Calculated properties

| Compound | Case | Functional | Remark | Result |
|---|---|---|---|---|
| clean Ir(111) | Cl atom (bonded to Mo, and to Ir of the surface; Cl-Mo 2.57 Å, Cl-surface Ir 2.38 Å; one of 2 alike) of intact adsorbed MoOCl4, surface coverage 0.98 nm⁻² | r²SCAN ΔSCF on r²SCAN+rVV10 geometries | not checked against measurements; partly dissociated, with a bond stretched by over 18%; at best metastable, as a reacted form is lower | Cl 2p3/2 core-electron binding energy shift (ΔCEBE) relative to Cl bound to Mo in an isolated MoOCl4 molecule once the adsorbate-free substrate's work function is added -2.22 eV; initial-state contribution to the Cl 2p3/2 core-level shift relative to Cl bonded to Mo in gas-phase MoOCl4, with the work function of the adsorbate-free surface added 0.24 eV; Cl 2p3/2 BE shift due to final-state effects, referenced to Cl bound to Mo in MoOCl4 vapor (WF of the adsorbate-free surface added to the BE) -2.46 eV |
| clean (-111) face of HfO2 in the monoclinic phase | Cl atom (bonded to 2 Hf of the surface) of reacted Cl2 (split into Cl (on O) and Cl (on Hf)), surface coverage 0.76 nm⁻² | PBEsol ΔSCF on r²SCAN+rVV10 geometries | not checked against measurements; other products may be lower | Cl 2p3/2 binding energy shift relative to Cl bonded to Cl in gas-phase Cl2 -4.40 eV |
| H-terminated Si(100)-(2×1) (one H per dimer atom) | Cl atom (in AlCl2; bonded to Al; one of 2 alike) of the adsorbed product of the step Si-H* + AlCl3 → Si-AlCl2* + HCl, surface coverage 0.85 nm⁻² | HSE06 ΔSCF on r²SCAN+rVV10 geometries | not checked against measurements; the product may have lower forms | Cl 2p3/2 core-electron binding energy shift (ΔCEBE) relative to Cl bound to Al in an isolated AlCl3 molecule -2.21 eV |
| Ru(0001) slab with an ordered (2×2) overlayer of O adatoms in threefold hcp positions (¼ monolayer) | Cl atom (bonded to 3 Ru of the surface) of reacted SiHCl3 (split into Cl2Si (on O and Ru), H (on Ru) and Cl (on Ru)), surface coverage 0.99 nm⁻² | RPBE ΔSCF on r²SCAN+rVV10 geometries | not checked against measurements; other products may be lower | Cl 2p3/2 core-electron binding energy shift (ΔCEBE) relative to Cl bound to Si in an isolated SiHCl3 molecule once the adsorbate-free substrate's work function is added -2.77 eV |
| clean Rh(111) | Cl atom (bonded to 3 Rh of the surface; one of 2 alike) of the adsorbed product of the step MoO2Cl* → MoO2* + Cl* (earlier: MoO2Cl2 dissociates at its bond to Cl), surface coverage 1.01 nm⁻² | RPBE ΔSCF on r²SCAN+rVV10 geometries | not checked against measurements; the product may have lower forms | Cl 2p3/2 core-electron binding energy shift (ΔCEBE) relative to Cl bound to Mo in an isolated MoO2Cl2 molecule once the adsorbate-free substrate's work function is added -2.84 eV |
| a-Al2O3 (7.2 F/nm²) | Cl atom (bonded to Ta, and to Al of the surface; Cl-Ta 2.72 Å, Cl-surface Al 2.31 Å) of intact adsorbed TaCl5, surface coverage 0.90 nm⁻² | HSE06 ΔSCF on r²SCAN+rVV10 geometries | not checked against measurements; one small patch, and a learned potential made the glass; the surface is metastable, as it has a lower form; a bond of the surface opens | ΔEb(Cl 2p3/2) relative to the Ta-bound Cl site in an isolated TaCl5 molecule (2.32 Å from its non-H neighbor) -0.22 eV |
| SiO2(101) (α-cristobalite, single SiOH: 4.9 nm⁻²) | Cl atom (in BCl3HHfO2; bonded to Hf; one of 3 alike) of the adsorbed product of the step B-O-H* + HfCl4 → B-O-HfCl3* + HCl (earlier: BCl3 binds at O-H and loses Cl as HCl, then H2O replaces the grafted group's Cl with OH, releasing HCl (twice)), surface coverage 0.61 nm⁻² | HSE06 ΔSCF on r²SCAN+rVV10 geometries | not checked against measurements; the product may have lower forms | Cl 2p3/2 core-electron binding energy shift (ΔCEBE) relative to Cl bound to Hf in an isolated HfCl4 molecule -1.69 eV |
| β-Si3N4(0001) termination carrying 6.0 NH2 + 6.0 NH per nm² | Cl atom (in BCl2H5HfN3; bonded to B; one of 2 alike) of the adsorbed product of the step Hf-N-H* + BCl3 → Hf-N-BCl2* + HCl (earlier: HfCl4 binds at N-H and loses Cl as HCl, then NH3 replaces the grafted group's Cl with NH2, releasing HCl (three times)), surface coverage 0.67 nm⁻² | PBEsol ΔSCF on r²SCAN+rVV10 geometries | not checked against measurements; the product may have lower forms | Cl 2p3/2 core-electron binding energy shift (ΔCEBE) relative to Cl bound to B in an isolated BCl3 molecule -4.61 eV |
| clean Cu(111) | Cl atom (bonded to 3 Cu of the surface; one of 2 alike) of reacted InCl3 (split into ClIn (on Cu) and 2 × Cl (on Cu)), surface coverage 1.14 nm⁻² | RPBE ΔSCF on r²SCAN+rVV10 geometries | not checked against measurements; other products may be lower | Cl 2p3/2 core-electron binding energy shift (ΔCEBE) relative to Cl bound to In in an isolated InCl3 molecule once the adsorbate-free substrate's work function is added -2.89 eV |
| clean RuAl(110) slab | Cl atom (bonded to Si, and to Ru of the surface) of intact adsorbed SiMe3Cl, surface coverage 1.00 nm⁻² | PBEsol ΔSCF on r²SCAN+rVV10 geometries | not checked against measurements; at best metastable, as a reacted form is lower | core-level Cl 2p3/2 binding-energy shift (relative to Cl bonded to Si in gaseous SiMe3Cl, after adding the adsorbate-free surface's work function) -0.64 eV |
| clean MgO(100) slab | Cl atom (bonded to Si; one of 3 alike) of intact adsorbed Si2Cl6, surface coverage 0.71 nm⁻² | PBEsol ΔSCF on r²SCAN+rVV10 geometries | not checked against measurements; a bond of the surface opens | Cl 2p3/2 core-electron binding energy shift (ΔCEBE) relative to Cl bound to Si in an isolated Si2Cl6 molecule -2.11 eV |
| TiN(111), with a full layer of NH in the places of the next N | Cl atom (in Cl3Ti; bonded to Ti; accepting an H bond from N; Cl-Ti 2.43 Å) of the adsorbed product of the step N-H* + TiCl4 → N-TiCl3* + HCl, coverage 1.08 per nm² | PBEsol ΔSCF on r²SCAN+rVV10 geometries | not checked against measurements; an idealized termination; the product may have lower forms | Cl 2p3/2 core-electron binding energy shift (ΔCEBE) relative to Cl bound to Ti in an isolated TiCl4 molecule once the adsorbate-free substrate's work function is added -5.92 eV |
| clean Mo(110) | Cl atom (in Cl3Mo; bonded to Mo, and to Mo of the surface) of the adsorbed product of the step MoCl4* → MoCl3* + Cl* (earlier: MoCl5 dissociates at its bond to Cl), surface coverage 0.89 nm⁻² | r²SCAN ΔSCF on r²SCAN+rVV10 geometries | not checked against measurements; the product may have lower forms | Cl 2p3/2 core-electron binding energy shift (ΔCEBE) relative to Cl bound to H in an isolated HCl molecule once the adsorbate-free substrate's work function is added -4.14 eV; initial-state contribution to the Cl 2p3/2 core-level shift relative to Cl bonded to H in gas-phase HCl, with the work function of the adsorbate-free surface added 0.09 eV; Cl 2p3/2 BE shift due to final-state effects, referenced to Cl bound to H in HCl vapor (WF of the adsorbate-free surface added to the BE) -4.23 eV |
| bare amorphous InGaZnO4 | Cl atom (in Cl2HSi; bonded to Si) of reacted SiHCl3 (split into Cl2HSi (on O and Zn) and Cl (on Ga)), coverage 0.86 per nm² | HSE06 ΔSCF on r²SCAN+rVV10 geometries | not checked against measurements; one small patch, and a learned potential made the glass; other products may be lower | Cl 2p3/2 core-electron binding energy shift (ΔCEBE) relative to Cl bound to Si in an isolated SiHCl3 molecule -0.71 eV |
| clean NiSi(010) slab (Miller indices referred to the Pnma cell with b shortest) | Cl atom (in BCl2; bonded to B) of reacted BCl3 (split into BCl2 (on Ni and Si) and Cl (on Si)), surface coverage 0.89 nm⁻² | PBEsol ΔSCF on r²SCAN+rVV10 geometries | not checked against measurements; the thin slab distorts; the surface is metastable, as it has a lower form; other products may be lower | Cl 2p3/2 core-electron binding energy shift (ΔCEBE) relative to Cl bound to B in an isolated BCl3 molecule once the adsorbate-free substrate's work function is added -3.59 eV |
| clean Al(111) | Cl atom (in Cl3Si; bonded to Si, and to Al of the surface) of reacted SiCl4 (split into Cl3Si (on Al) and Cl (on Al)), surface coverage 0.91 nm⁻² | r²SCAN ΔSCF on r²SCAN+rVV10 geometries | not checked against measurements; other products may be lower | Cl 2p3/2 core-electron binding energy shift (ΔCEBE) relative to Cl bound to Si in an isolated SiCl4 molecule once the adsorbate-free substrate's work function is added -3.24 eV; initial-state contribution to the Cl 2p3/2 core-level shift relative to Cl bonded to Si in gas-phase SiCl4, with the work function of the adsorbate-free surface added -0.47 eV; Cl 2p3/2 BE shift due to final-state effects, referenced to Cl bound to Si in SiCl4 vapor (WF of the adsorbate-free surface added to the BE) -2.77 eV |
| bare CoSi2(111) slab whose topmost trilayer is Si–Co–Si | Cl atom (bonded to Si and Co of the surface) of reacted WCl5 (split into Cl2W (on Co and Si), 2 × Cl (on Si) and Cl (on Co and Si)), surface coverage 0.91 nm⁻² | PBEsol ΔSCF on r²SCAN+rVV10 geometries | not checked against measurements; other products may be lower | Cl 2p3/2 core-electron binding energy shift (ΔCEBE) relative to Cl bound to H in an isolated HCl molecule once the adsorbate-free substrate's work function is added -3.48 eV |